Calculated properties

crystal; space group; system; theory; donor level below the CBM [eV]; energy of the defect's acceptor level (E_VBM = 0) [eV]; deepest defect energy level (above the VBM or below the CBM, whichever is closer) [eV]
Ga5As3P2; Imm2; As_Ga; r²SCAN, against HSE06's band edges; 0.97; 1.80; 0.89